{"formula": "NaCl-type DyAs", "case": "neutral v_Dy center, Dy-rich", "xc": "r²SCAN", "unrelaxed E_form [eV]": 6.98}
{"formula": "LaSiBO5", "sg": "P31", "case": "neutral v_Si center, Si-rich", "xc": "r²SCAN", "unrelaxed E_form [eV]": 15.41, "net magnetic moment change Δμ [μ_B]": 2}
{"formula": "Mg2GeO4", "sg": "Fd-3m", "case": "neutral Mg vacancy, Mg-rich", "xc": "r²SCAN", "unrelaxed E_form [eV]": 10.13, "net magnetic moment change Δμ [μ_B]": 2}
{"formula": "Zn4B6O12Se", "sg": "I-43m", "case": "neutral v_Zn center, Zn-rich", "xc": "r²SCAN", "unrelaxed E_form [eV]": 6.56, "net magnetic moment change Δμ [μ_B]": 2}
{"formula": "Sc2GeTe", "sg": "P63/mmc", "case": "neutral v_Ge center, Ge-rich", "xc": "r²SCAN", "unrelaxed E_form [eV]": 2.64, "net magnetic moment change Δμ [μ_B]": 0.0}
{"formula": "Bi2O2(SO4)", "sg": "C2/c", "case": "neutral v_O center, 8f site at (0.01, 0.25, 0.4), O-rich conditions", "xc": "r²SCAN", "unrelaxed E_form [eV]": 3.15, "net magnetic moment change Δμ [μ_B]": 0.0}
{"formula": "ZnInAlO4", "sg": "Cmcm", "case": "neutral O vacancy, site 8f at 0 0.24 0.52, O-rich", "xc": "r²SCAN", "unrelaxed E_form [eV]": 5.46, "net magnetic moment change Δμ [μ_B]": 0.0}
{"formula": "La4Mg7Ge6", "sg": "C2/m", "case": "neutral v_Mg center, 2a position, fractional coordinates 0, 0, 0, magnesium-rich environment", "xc": "r²SCAN", "unrelaxed E_form [eV]": 0.75, "net magnetic moment change Δμ [μ_B]": -2}
{"formula": "M-type GdTaO4", "case": "neutral v_Gd center, Gd-rich", "xc": "r²SCAN", "unrelaxed E_form [eV]": 16.71, "net magnetic moment change Δμ [μ_B]": 6}
{"formula": "Ba3WN4", "sg": "Pbca", "case": "neutral v_N center, 8c site (0.07, 0.02, 0.35), under N-rich conditions", "xc": "r²SCAN", "unrelaxed E_form [eV]": 3.80, "net magnetic moment change Δμ [μ_B]": 1}
{"formula": "shandite Ni3Sn2S2", "case": "neutral v_Ni center, Ni-rich", "xc": "r²SCAN", "unrelaxed E_form [eV]": 0.73, "net magnetic moment change Δμ [μ_B]": 0.0}
{"formula": "Ag2MgSnS4", "sg": "P-42m", "case": "neutral v_Ag center, Ag-rich", "xc": "r²SCAN", "unrelaxed E_form [eV]": 1.29}